First-principles data

Calculations on Bi on Al's site in InAlP2 (P-4m2) with DFT-HSE06 yield a distance from the Bi atom to its nearest neighbour, P (charge +2) of 2.58 Å, a displacement of the Bi atom from the lattice site (charge +2) of 0.01 Å, a distance from the Bi atom to its nearest neighbour, P (charge +1) of 2.66 Å, a displacement of the Bi atom from the lattice site (charge +1) of 0.01 Å, a distance from the Bi atom to its nearest neighbour, P (charge 0) of 2.71 Å and a displacement of the Bi atom from the lattice site (charge 0) of 0.01 Å.
Calculations on NbN (100) surface, bare before adsorption, with 5.2 × 10¹⁴ H atoms/cm² adsorbed (in-plane supercell area: 0.78 nm2) with RPBE//r2SCAN+rVV10 (remark: a rebuilt layer, which a real surface needn't reach) yield a work function of 3.28 eV and a change in work function from the unmodified surface of 0.28 eV.
Calculations on SiH3Cl* → SiH3* + Cl* on Co/Si-terminated CoSi(100) with 8.5 Cl/nm² preadsorbed (periodic surface cell of 1.17 square nanometres) with optB88-vdW//rev-vdW-DF2 (remark: the same calculation in rev-vdW-DF2 missed its lab check on clean surfaces' barriers; the surface itself rearranges; an adsorbed state may be short-lived; the saddle has no imaginary mode on a rigid slab; the layer rearranges into a higher form than its reference, and a lower one may exist) yield an activation barrier from the adsorbed reactant of 3.68 eV.
Calculations on the aqueous cleavage of the Ge-Si bond of Ge(OH)3-SiH3 (a cluster model of SiGe) by water (helped by NH3) (3 further explicit waters, etchant at 1 mol/L, associative path) with LC-ωPBE-D3(BJ)/SMD//B3LYP-D4 (remark: this method missed its lab check; the change with temperature is unreliable; ωB97M-V's barriers for Ge and SiGe are far above those from measured etch rates) yield a log10 of the Eyring rate per bond in s⁻¹ (80 °C, 1 mol/L of etchant) of -7.8.
With DFT-r2SCAN, we obtain for P interstitial in a-Cu50Zr50 (geometry-optimized from the largest cavities, site average) (remark: not checked against measurements; a learned potential made the glass) a solution energy (against bulk P) of -2.49 eV.
With r2SCAN+rVV10//rev-vdW-DF2, we obtain for the decomposition of SiF2I2* into SiFI2* and F* over the Mo/Si-terminated (110) facet of MoSi2 in its tetragonal phase (remark: not checked against measurements) a reaction energy (each species adsorbed separately) of -0.25 eV.
Calculations on fluorine on the oxygen site neighboring germanium on the yttrium site (FO–GeY) in bixbyite Y2O3 (charge -1, spin 1/2, on the Y site with 6 O at a mean 2.28 Å, about C1 symmetry, nucleus: F with 3 Y at 2.20 to 2.38 Å, part of the defect, 2.93 Å from the atom with the most spin) with r2SCAN on HSE06 geometries yield a net spin on the atom (in its Voronoi cell) of 0.002 electrons.
With RPBE//rev-vdW-DF2, we obtain for Al(C2H5)F* → AlF* + C2H5* on D0₂₃ ZrAl3(110) (Al-terminated) (remark: this method puts whole depositions too far uphill) a reaction energy (each species adsorbed separately) of 0.45 eV.
With DFT-HSE06, we obtain for molybdenum in an interstitial position (Mo_i) in cubic Sc2O3 (No. 206) (remark: a lower state may be missing; less sure for a partly filled d or f shell; the host's gap may be too narrow; this method missed its lab check) a transition level above valence band (+5/+4) of 1.33 eV, a transition level below conduction band (+5/+4) of 4.39 eV, a transition level above valence band (+4/+3) of 1.65 eV, a transition level below conduction band (+4/+3) of 4.06 eV, a transition level above valence band (+1/0) of 4.32 eV and a transition level below conduction band (+1/0) of 1.40 eV.
Calculations on H3O⁺-driven hydrolytic Si–C bond breaking in aqueous solution for SiF3–CH2F, a cluster model of an unexposed or plasma-treated low-k film (associative pathway, 3 additional explicit waters, etchant concentration 1 mol/L) with PBE0-D3(BJ)/SMD//B3LYP-D4 (remark: this method missed its lab check; in ωB97M-V/SMD it lies below a neighboring minimum, so is no barrier from that side; probably too high, as the hydronium must stay beside the bond) yield a Gibbs energy of the first transition state relative to the separated reactants (Si-O forms and H transfer, 25 °C) of 39.7 kJ/mol.
Calculations on a C atom (bonded to 2 C and F; one of 2 alike) of intact adsorbed hexafluorobutadiene on bare (101) surface of anatase TiO2 (adsorption density 0.86 nm⁻²) with r2SCAN ΔSCF on r2SCAN+rVV10 geometries (remark: not checked against measurements; at best metastable, as a reacted form is lower) yield a core-level C 1s binding-energy shift (relative to C bonded to 2 C and F in gaseous C4F6) of -0.65 eV, an initial-state part of the C 1s shift (relative to C bonded to 2 C and F in gaseous C4F6) of 0.60 eV and a final-state (screening) part of the C 1s shift (relative to C bonded to 2 C and F in gaseous C4F6) of -1.25 eV.
With rev-vdW-DF2, we obtain for atomic Si adsorbed on Si-terminated IrSi(011) (axes b < a < c) precovered with 7.6 Si per nm² (periodic surface cell of 1.57 square nanometres) (remark: this method missed its lab check on clean surfaces) a formation energy (against SiH4(g) and H2(g)) of -0.43 eV and a change in adsorption energy from the clean surface (positive if weaker) of 0.30 eV.
With PBEsol on r2SCAN geometries, we obtain for the recoil ejection of Si(OH) from the surface of amorphous Si2N2O with 1.7 NH2, 3.4 OH and 3.4 NH per nm² (kick along the outward normal to the group Si(OH) as a whole, which has 1 Si-O and 2 Si-N bonds to the surface and whose Si lies 2.26 Å below the highest atom, 1.18 nm² cell at 0 K) (remark: not checked against measurements; a learned potential made the glass) a frozen-atom removal energy (to take neutral Si(OH) far away with every atom frozen) of 13.88 eV.
With DFT-r2SCAN, we obtain for an O atom (neighbours Zn at 2.00 Å (which has 3 O), Zn at 2.10 Å (4 O), In at 2.10 Å (4 O), In at 2.35 Å (5 O); 2.47 Å from the defect) at an O vacancy holding two H (charge 0; as two H on metals; the missing O was bonded to 1 In, 1 Ga and 1 Zn; nearest metals Ga at 1.8 Å, Zn at 1.9 Å, In at 2.2 Å, Ga at 3.2 Å and Ga at 3.5 Å) in amorphous mixed oxide of indium, gallium and zinc in the atomic proportions 3:2:1 (remark: such values missed their lab check; a learned potential made the glass; the sign means little, as η is near 1) a quadrupole coupling C_Q of ¹⁷O of 1.06 MHz and a field-gradient asymmetry η of 0.91.
Calculations on magnesium on the silicon site neighboring magnesium on the silicon site (MgSi–MgSi) in 4H-SiC (4H polytype, charge 0, spin 2, on the hexagonal site of Si and the quasi-cubic site of Si, about C1 symmetry, nucleus: Mg with 4 C at 2.06 to 2.13 Å, part of the defect, 2.06 Å from the atom with the most spin) with DD-PBE0 on HSE06 geometries (remark: a state with opposed spins is lower; the ground state is unsure; the isotropic part lacks core polarization) yield an isotropic ²⁵Mg hyperfine coupling a of 4.38 MHz and an axial ²⁵Mg hyperfine coupling b (A∥ = a + 2b) of 0.59 MHz.
Calculations on the aqueous cleavage of the Zr-O bond of Zr(OH)3-OZr(OH)3 (a cluster model of ZrO2) by H3PO4 (6 further explicit waters, etchant at 1 mol/L, a path on which the metal first binds the new group) with ωB97M-V/SMD//B3LYP-D4 (remark: this method missed its lab check; includes the metal's uptake of water; the metal may hold too few waters; forms with a further bridge, which can be much lower, were left out) yield a Gibbs energy of the reactant complex relative to the separated reactants (25 °C) of -124.2 kJ/mol, a Gibbs energy of the first transition state relative to the separated reactants (Zr-O forms, 25 °C) of -87.2 kJ/mol, a Gibbs energy of the intermediate relative to the separated reactants (with the bond whole and a new group other than water on the metal, 25 °C) of -135.3 kJ/mol, a Gibbs energy of the second transition state relative to the separated reactants (Zr-O breaks, 25 °C) of -82.5 kJ/mol and a Gibbs energy of the product complex relative to the separated reactants (25 °C) of -130.5 kJ/mol.
With r2SCAN+rVV10 on r2SCAN geometries, we obtain for cleavage fracture on (01-12) planes in SiO2 (No. 152) (α-quartz-type, split at a 0.23 Å interlayer spacing, exposing O on one half and Si on the other) (remark: not checked against measurements; the indices depend on the axes' setting, which may be turned 180° about c from the usual one) a peak traction (in rigid separation, estimated at r2SCAN's peak opening) of 54.1 GPa.
With DFT-HSE06, we obtain for bismuth on the phosphorus site (BiP) in AlGa3P4 (No. 215) (ordered alloy) an only stable charge of 0.00 e.
With r2SCAN on r2SCAN+rVV10 geometries, we obtain for an O atom (bonded to H and C, and to Hf of the surface; donating an H bond to O) of intact adsorbed iPrOH on hydroxylated (001) surface of monoclinic HfO2 with 7.6 bridging OH groups per nm² (adsorption density 0.95 nm⁻²) a Bader charge of O (ground state) of -1.25 e, a Bader charge of O (with the core hole, counting its charge) of -0.79 e and an adsorbate's gain of Bader electrons with the core hole (which overstates the charge transfer) of 0.17.
Calculations on the gas-phase reaction Rh(Me-amd)(CO)2 + GeH4 → RhH(Me-amd)(GeH3)(CO)2 (Me-amd: N,N'-dimethylacetamidinate) with transition-state theory with Eckart tunneling on PW6B95-D3(BJ)//ωB97X-D3(BJ) (remark: the same calculation in ωB97M-V missed its lab check on rates; may be far slower at low pressure) yield a log10 of the rate constant in cm³ molecule⁻¹ s⁻¹ (100 °C, high-pressure limit) of -20.3, a log10 of the rate constant in cm³ molecule⁻¹ s⁻¹ (200 °C, high-pressure limit) of -18.9, a log10 of the rate constant in cm³ molecule⁻¹ s⁻¹ (300 °C, high-pressure limit) of -18.0 and a log10 of the rate constant in cm³ molecule⁻¹ s⁻¹ (400 °C, high-pressure limit) of -17.3.
Calculations on yttrium on the aluminum site (YAl) in rhombohedral perovskite AlLaO3 with DFT-HSE06 yield a distance from the Y atom to its nearest neighbour, O (charge +1) of 2.10 Å, a displacement of the Y atom from the lattice site (charge +1) of 0.05 Å, a distance from the Y atom to its nearest neighbour, O (charge 0) of 2.11 Å and a displacement of the Y atom from the lattice site (charge 0) of 0.00 Å.
With RPBE, we obtain for Al substituting for Mo at the coincidence interface of tetragonal MoSi2(110) with TiN(001) (one solute atom per 1.06 nm², matched at 6:12 surface cells, rotated by 1.7°, TiN strained by 2.7% and -3.8%) (remark: not checked against measurements; an idealized interface, with no sites tried inside the TiN; a lower, rearranged form isn't counted) a segregation energy from a substitutional site in bulk MoSi2 (negative if bound) (most stable site) of -2.09 eV.
With PBEsol ΔSCF on r2SCAN+rVV10 geometries, we obtain for an F atom (bonded to C, and to Ti of the surface; one of 2 alike) of intact adsorbed CF2 on clean C54 TiSi2(001) surface (adsorption density 0.64 nm⁻²) (remark: its lab check passed, but had no case like this; the thin slab distorts; the surface is metastable, as it has a lower form; at best metastable, as a reacted form is lower) a core-level F 1s binding energy (from the Fermi level, calibrated to one measured line) of 686.13 eV.
With transition-state theory with Eckart tunneling on PBE0-D3(BJ)//ωB97X-D3(BJ), we obtain for the gas-phase protolysis Ta(N(CH3)2)5 + N2H4 → Ta(N(CH3)2)4(NH2NH) + HN(CH3)2 (remark: the same calculation in ωB97M-V missed its lab check on rates) a log10 of the rate constant in cm³ molecule⁻¹ s⁻¹ (100 °C, high-pressure limit) of -18.5, a log10 of the rate constant in cm³ molecule⁻¹ s⁻¹ (200 °C, high-pressure limit) of -17.9, a log10 of the rate constant in cm³ molecule⁻¹ s⁻¹ (300 °C, high-pressure limit) of -17.4 and a log10 of the rate constant in cm³ molecule⁻¹ s⁻¹ (400 °C, high-pressure limit) of -17.1.
Calculations on nitrogen in an interstitial position (N_i) in cristobalite-like GeSe2 (No. 122) with r2SCAN+rVV10 (remark: this charge state isn't settled) yield a Bader charge of the N atom (defect charge -3) of -1.37 e.
Calculations on an O atom (bonded to 3 Ga; 2.86 Å from the defect) at interstitial H (charge -1; as a hydroxyl; nearest metals Ga at 2.5 Å, Zn at 2.5 Å, Ga at 2.5 Å, Ga at 2.7 Å and Ga at 2.8 Å) in amorphous gallium-zinc oxide (2:1 Ga:Zn) with LAK on r2SCAN geometries (remark: such values missed their lab check; a learned potential made the glass; metals trap two of the electrons) yield a quadrupole coupling C_Q of ¹⁷O of 5.29 MHz.
Calculations on the aqueous oxidation of the Ge-Ge bond of Ge(SiH3)2(OH)-GeH3 (a cluster model of SiGe) by peracetic acid (3 further explicit waters, etchant at 1 mol/L, one-step oxidation) with r2SCAN-D4/SMD//B3LYP-D4 (remark: this method missed its lab check; the change with temperature is unreliable; another saddle is lower in this method; ωB97M-V's barriers for Ge and SiGe are far above those from measured etch rates) yield a log10 of the Eyring rate per bond in s⁻¹ (80 °C, 1 mol/L of etchant) of -1.0.
With harmonic transition-state theory on RPBE//rev-vdW-DF2, we obtain for the reaction AlH3(N(CH3)3)* → AlH3* + N(CH3)3* on Mo(110) precovered with 2.3 acac per nm² (1.75 nm² cell, acac: acetylacetonate) (remark: the layer has a lower arrangement that the search missed; only an estimate, as no saddle converged; may be too fast, as any rise to the separated fragments isn't counted) a log10 of the reaction probability per collision from the gas (300 °C, if the layer doesn't block it) of 0.0.
Calculations on an O atom (neighbours Ga at 1.86 Å (which has 4 O), Ga at 1.88 Å (5 O), Zn at 2.04 Å (5 O), Ga at 2.31 Å (5 O)) in amorphous mixed oxide of indium, gallium and zinc in the atomic proportions 4:2:3 (quenched structure 6, no defects, broadening of 1 eV, energy axis shifted so the ZnO peak matches experiment) with r2SCAN with a full core hole (remark: such values missed their lab check; a learned potential made the glass) yield an onset of the O K-edge absorption (where the cross-section reaches 0.25 Mb) of 532.92 eV, a centroid of the O K-edge absorption (over 528 to 548 eV) of 538.94 eV, a peak energy of the O K-edge absorption (1st of 2 peaks) of 535.6 eV and a peak energy of the O K-edge absorption (2nd of 2 peaks) of 539.5 eV.
With r2SCAN+rVV10//rev-vdW-DF2, we obtain for the reaction SiN(CH3)2* → N(CH3)2* + Si* on Ni/Si-terminated NiSi(010) (axes b < a < c) (remark: not checked against measurements) a reaction energy (each species adsorbed separately) of 0.04 eV.
With rev-vdW-DF2//r2SCAN+rVV10, we obtain for the reaction ZrH2* + F* + SiH4(g) → ZrH3* + SiH3F(g) at a top Zr atom (originally bonded to 6 F; already out on the surface, 6.4 Å from its lattice site) on fluorinated monoclinic ZrO2(-111), with 18.0 F per nm² (in a rebuilt form of the surface, 1.33 nm² cell) (remark: not checked against measurements; includes a rearrangement of the surface; the surface has many rebuilt forms, and lower ones may exist; the surface is metastable, as it has a lower form) a reaction energy of the ligand's uptake of 0.52 eV.
With DFT-r2SCAN, we obtain for migration of palladium in the plane of the coincidence interface between Ir(111) and the Ti-terminated (111) face of TiN (domain-matched at 16:13 surface unit cells, 13.9° twist, TiN carrying strains of 0.8% and 0.8%) (remark: this method missed its lab check; an idealized interface; metastable, as the host can rebuild around the defect) an activation energy including any defect formation (along [-101]) of 3.71 eV, an activation energy including any defect formation (along [1-21]) of 3.71 eV, an activation energy in the easiest direction minus the bulk's of -0.46 eV and an activation energy in the easiest direction minus the bulk's, plus the segregation energy of -0.71 eV.